- Ag₂NaLiZn₂Se₄ (C222, no. 21): vdW-DF2 E_f -0.59 eV atom⁻¹
- B₂AsSb (P-4m2, no. 115), +4.5% shear strain between [100] and [001]: HSE06 calculated bandgap 1.21 eV
- ZrNbAl6 (C2/m): r²SCAN electronic density of states near the Fermi level (within about 0.2 eV) 0.271 states/eV per atom
- BaAgInGa₂ (Imm2, no. 44): MACE-MPA-0 (machine-learned potential) bulk modulus K 39 GPa
- In₃Ga₂AlAs₆ (Pmm2, no. 25): PBEsol mean atomic volume 25.3 A^3/atom
- In₃TeSeS (P3m1, no. 156): TM E_f -0.38 eV atom⁻¹
- Sr₂AuGa₃ (P-6m2, no. 187): PBEsol E_f -0.57 eV atom⁻¹
- scheelite LuNbO₄ (I4₁/a, no. 88): LDA (remark: doubtful: it includes the strain energy of another functional's geometry) E_f -3.54 eV atom⁻¹
- wolframite-type ScNbO₄, -2% uniaxial strain along [001]: AK13 ε∞ (isotropic average) 5.006, directionally averaged long-wavelength refractive index 2.237
- In₃Al₂SbAs₄ (R3m, no. 160): PBEsol elastic tensor component C44 24.01 GPa, Voigt-Reuss-Hill Poisson ratio ν_VRH 0.295, empirically predicted hardness HV 4.093 GPa, polycrystalline P-wave velocity 4.310 km/s, polycrystalline transverse sound velocity 2.325 km/s, ΘD (elastic) 257.1 K
- TaNb₅S₆ (P-31m, no. 162): r²SCAN mean atomic volume 15.5 A^3/atom
- NiSn (Pmmn, no. 59): HSE06 lowest zone-center optical phonon frequency (negative if imaginary) 79.76 cm-1